Simulation summary

1. ordered SnS₁.₅Se₀.₅ [Cm], 2D sheet, 1-layer-thick film: r²SCAN+D3(BJ) (remark: doubtful) electron affinity 5.29 eV
2. ZnBe₃O₄ [I-42m], (100) face, 6.0 Å thick layer: GGA-PBEsol electron affinity 6.43 eV
3. BiGaCsH [P3m1], (11-20) face, 11.3 Å thick layer: GGA-PBEsol electron affinity 2.52 eV
4. Os₂SrO₆ [P-31m], (11-20) face, 10.6 Å thick layer: HSE (remark: doubtful: the cells may differ in a second way, such as a distortion that only some of them made, so their differences needn't come from the stated change) electron affinity 4.44 eV
5. SrO₂ [C2/c], (010) face, 5.7 Å thick layer: r²SCAN electron affinity 1.03 eV
6. CuLa₃O₆ [P2/m], (110) face, 6.3 Å thick layer: DFT-LDA electron affinity 4.50 eV
7. CdTl₂GeS₄ [I-42m], (100) face, 11.5 Å thick layer: HSE electron affinity 4.74 eV
8. InGeS₃ [P-31m], 2D sheet, 2L: HISS electron affinity 4.32 eV
9. HgScRbBr₆ [P312], (11-20) face, 7.1 Å thick layer: r²SCAN electron affinity 4.28 eV
10. TaYN₂O [Pmc2₁], (010) face, 12.2 Å thick layer: GGA-PBEsol electron affinity 3.08 eV
11. BaKSb [P6₃/mmc], (11-20) face, 8.9 Å thick layer: PBEsol+D3 electron affinity 2.64 eV
12. Cd₂BeSeTe₂ [I-4m2], (100) face, 4.2 Å thick layer: r²SCAN electron affinity 3.30 eV